First-principles data

compound; symmetry; system; method; remark; ⁶⁹Ga isotropic hyperfine coupling [MHz]; axial hyperfine coupling constant b of ⁶⁹Ga (with A∥ = a + 2b) [MHz]
wurtzite GaN; -; pair made of an Al substitutional on Ga and a N interstitial, charge +1, spin 1, about Cs symmetry, nucleus: Ga with 4 N at 1.96 Å, 2.92 Å from the atom with the most spin; PBEsol on HSE06 geometries; the isotropic part lacks core polarization; -6.77; 0.69
beta-Ga2O3; C2/m; As on O's site, charge +2, spin 1/2, on the O site with 3 Ga at a mean 1.91 Å, about C1 symmetry, nucleus: Ga with 5 O at 1.91 to 2.07 Å and 1 As at 2.48 Å, 2.48 Å from the atom with the most spin; PBEsol on HSE06 geometries; "this charge is never the stable one; the isotropic part lacks core polarization"; 234; 16.8
ZnGaInO₄; P2/m; zinc divacancy, Ga and Zn ordered in rows, charge -1, spin 1/2, about C1 symmetry, nucleus: Ga with 5 O at 1.88 to 2.06 Å, 2.89 Å from the atom with the most spin; HSE06; the isotropic part lacks core polarization; -44.7; 1.57